Simulation summary

## chalcopyrite ZnGeN2, temperature: 300, bands: hse06, carriers: holes, doping: 19
r2SCAN's bands fitted to HSE06's (with spin-orbit coupling) results
band gap of the bands used, in HSE06 with spin-orbit coupling: 3.00 eV

## rhombohedral GeTe, temperature: 900, bands: hse06, carriers: electrons, doping: 19
r2SCAN's bands fitted to HSE06's (with spin-orbit coupling) results
band gap of the bands used, in HSE06 with spin-orbit coupling: 0.63 eV

## Hg2GeTe4 [I-4], temperature: 600, bands: hse06, carriers: holes, doping: 19
r2SCAN's bands fitted to HSE06's (with spin-orbit coupling) results
band gap of the bands used, in HSE06 with spin-orbit coupling: 0.53 eV

## triclinic IrRh3S6 [P-1, #2], temperature: 900, bands: hse06, carriers: holes, doping: 19
r2SCAN's bands fitted to HSE06's (with spin-orbit coupling) results
band gap of the bands used, in HSE06 with spin-orbit coupling: 1.19 eV

## rhombohedral ScTlSe2 [R-3m, #166], temperature: 900, bands: hse06, carriers: electrons, doping: 19
r2SCAN's bands fitted to HSE06's (with spin-orbit coupling) results
band gap of the bands used, in HSE06 with spin-orbit coupling: 0.92 eV

## AuAlGeTe4 [I-4], temperature: 600, bands: hse06, carriers: holes, doping: 19
r2SCAN's bands fitted to HSE06's (with spin-orbit coupling) results
band gap of the bands used, in HSE06 with spin-orbit coupling: 0.50 eV

## tetragonal Rh3InS6 [I41/amd, #141], temperature: 900, bands: hse06, carriers: holes, doping: 19
r2SCAN's bands fitted to HSE06's (with spin-orbit coupling) results
band gap of the bands used, in HSE06 with spin-orbit coupling: 1.38 eV

## beta-SbBr3
r2SCAN's bands fitted to HSE06's (with spin-orbit coupling) results
band gap of the bands used, in HSE06 with spin-orbit coupling: 3.72 eV

## HfSnSe3 [Pnma], temperature: 600, bands: hse06, carriers: electrons, doping: 19
r2SCAN's bands fitted to HSE06's (with spin-orbit coupling) results
band gap of the bands used, in HSE06 with spin-orbit coupling: 1.31 eV

## rhombohedral Ir2TiHfLi2GeSi [R3m, #160], temperature: 900, bands: hse06, carriers: holes, doping: 19
r2SCAN's bands fitted to HSE06's (with spin-orbit coupling) results
band gap of the bands used, in HSE06 with spin-orbit coupling: 1.81 eV

## monoclinic BiCsSb [C2/m, #12], temperature: 600, bands: hse06, carriers: holes, doping: 19
r2SCAN's bands fitted to HSE06's (with spin-orbit coupling) results
band gap of the bands used, in HSE06 with spin-orbit coupling: 0.41 eV

## rhombohedral SnGeTe2 [R3m, #160], temperature: 300, bands: hse06, carriers: electrons, doping: 19
r2SCAN's bands fitted to HSE06's (with spin-orbit coupling) results
band gap of the bands used, in HSE06 with spin-orbit coupling: 0.40 eV

## rhombohedral Au3Ag3Ge10P12 [R3m, #160], temperature: 900, bands: hse06, carriers: electrons, doping: 19
r2SCAN's bands fitted to HSE06's (with spin-orbit coupling) results
band gap of the bands used, in HSE06 with spin-orbit coupling: 0.82 eV

## orthorhombic ZnAs [Pbca, #61], temperature: 900, bands: hse06, carriers: holes, doping: 19
r2SCAN's bands fitted to HSE06's (with spin-orbit coupling) results
band gap of the bands used, in HSE06 with spin-orbit coupling: 0.90 eV

## In2Al2SnTe4 [C2], temperature: 600, bands: hse06, carriers: electrons, doping: 19
r2SCAN's bands fitted to HSE06's (with spin-orbit coupling) results
band gap of the bands used, in HSE06 with spin-orbit coupling: 1.60 eV

## cubic AcP [Fm-3m, #225], temperature: 300, bands: hse06, carriers: electrons, doping: 19
r2SCAN's bands fitted to HSE06's (with spin-orbit coupling) results
band gap of the bands used, in HSE06 with spin-orbit coupling: 0.48 eV

## orthorhombic NiBaO2 [Cmcm, #63], temperature: 600, bands: hse06, carriers: holes, doping: 19
r2SCAN's bands fitted to HSE06's (with spin-orbit coupling) results
band gap of the bands used, in HSE06 with spin-orbit coupling: 2.66 eV

## Ag2HgSiTe4 [Pc], temperature: 600, bands: hse06, carriers: electrons, doping: 19
r2SCAN's bands fitted to HSE06's (with spin-orbit coupling) results
band gap of the bands used, in HSE06 with spin-orbit coupling: 0.92 eV

## tetragonal BeAg2SiTe4 [I-4, #82], temperature: 600, bands: hse06, carriers: electrons, doping: 19
r2SCAN's bands fitted to HSE06's (with spin-orbit coupling) results
band gap of the bands used, in HSE06 with spin-orbit coupling: 1.60 eV

## cubic SnS [P213, #198], temperature: 300, bands: hse06, carriers: holes, doping: 19
r2SCAN's bands fitted to HSE06's (with spin-orbit coupling) results
band gap of the bands used, in HSE06 with spin-orbit coupling: 1.98 eV

## orthorhombic ZnSb2 [Pna21, #33], temperature: 900, bands: hse06, carriers: electrons, doping: 19
r2SCAN's bands fitted to HSE06's (with spin-orbit coupling) results
band gap of the bands used, in HSE06 with spin-orbit coupling: 1.17 eV

## orthorhombic In4S3 [Pnnm, #58], temperature: 900, bands: hse06, carriers: holes, doping: 19
r2SCAN's bands fitted to HSE06's (with spin-orbit coupling) results
band gap of the bands used, in HSE06 with spin-orbit coupling: 1.13 eV

## β-As2Te3 [R-3m, #166], temperature: 600, bands: hse06, carriers: electrons, doping: 19
r2SCAN's bands fitted to HSE06's (with spin-orbit coupling) results
band gap of the bands used, in HSE06 with spin-orbit coupling: 0.38 eV

## PbSnGe2Te4 [R3m], temperature: 600, bands: hse06, carriers: holes, doping: 19
r2SCAN's bands fitted to HSE06's (with spin-orbit coupling) results
band gap of the bands used, in HSE06 with spin-orbit coupling: 0.45 eV